formula  symmetry  theory  remark  result
MgHgTe2  C2/m  r2SCAN  doubtful  hole effective mass mh* harmonically averaged over directions 0.570 m_e
Sr4Mg2Sb3As  Cm  WC  -  hole effective mass mh* harmonically averaged over directions 0.313 m_e; mixing energy relative to Sr2MgSb2 and Sr2MgAs2 in the Cmc21 structure 2.518 meV atom⁻¹
indium orthophosphate  I-4  N12  doubtful  hole effective mass mh* harmonically averaged over directions 5.912 m_e
CaGaAlSe4  Cmcm  HSE06  doubtful  hole effective mass mh* harmonically averaged over directions 1.160 m_e
SrSF  C2/m  SOGGA  -  hole effective mass mh* harmonically averaged over directions 1.503 m_e; modulus of rigidity (Hill average) 30.17 GPa; Young's modulus (Voigt–Reuss–Hill average) 76.50 GPa; Poisson's ratio from the Hill-averaged bulk and shear moduli 0.268; longitudinal sound speed in the polycrystalline material 4.830 km/s
AgZnVS4  I-4  r2SCAN  -  hole effective mass mh* harmonically averaged over directions 0.862 m_e; modulus of rigidity (Hill average) 13.30 GPa; Young's modulus (Voigt–Reuss–Hill average) 35.32 GPa; c11 45.87 GPa; c12 20.72 GPa; c13 31.06 GPa
Ga2Al2AsSb3  Cm  PBEsol  -  hole effective mass mh* harmonically averaged over directions 0.111 m_e
Cd3SbBr2Cl  Pm  PBEsol  -  hole effective mass mh* harmonically averaged over directions 0.183 m_e; modulus of rigidity (Hill average) 5.60 GPa; Young's modulus (Voigt–Reuss–Hill average) 14.87 GPa; highest zone-center phonon frequency of the computed cell 238.0 cm-1; mixing energy relative to Cd3SbBr3 and Cd3SbCl3 in the Pm structure -1.780 meV atom⁻¹; Poisson's ratio from the Hill-averaged bulk and shear moduli 0.328